At the SevenNet-l3i5 (machine-learned potential) level, ordered HgS0.875Se0.125 (space group P3m1) shows an elastic constant C44 of 11.55 GPa.